First-principles data

According to r²SCAN+rVV10, NbOCl3 in P-421m has an average Bader volume of Nb of 10.4 Å^3, an average Bader volume of O of 14.8 Å^3 and an average Bader volume of Cl of 29.6 Å^3.
At the DFT-HSE06 level, V6O7F5 in P1 shows a calculated VBM–CBM gap of 1.70 eV.
At the DFT-r2SCAN level, CsIn3 in I-4m2 shows a nearest-neighbour spacing d(In–In) of 2.80 Å, a dNN(Cs–In) of 4.02 Å and a nearest-neighbour spacing d(Cs–Cs) of 4.16 Å.
According to DFT-r2SCAN, UMnB4 in Pbam has an average Bader volume of U of 16.5 Å^3, an average Bader volume of Mn of 9.5 Å^3 and an average Bader volume of B of 8.0 Å^3.